Calculated properties

SevenNet-0 (machine-learned potential) run on InCe2O2 [I4/mmm] finished: lowest optical phonon at the zone centre (negative if imaginary) = 83.38 cm⁻¹
MACE-MPA-0 (machine-learned potential) run on GeZrO3 [Amm2] finished: lowest optical phonon at the zone centre (negative if imaginary) = -257.5 cm⁻¹
PBEsol run on ordered Sc0.75Al0.25N [Pmmm], +1.5% biaxial strain in the (100) plane, other dimensions held (remark: doubtful: two programs disagree under PBEsol) finished: lowest optical phonon at the zone centre (negative if imaginary) = -73.20 cm⁻¹
PBEsol run on Zn4SSe2Te [Pm] finished: lowest optical phonon at the zone centre (negative if imaginary) = 44.18 cm⁻¹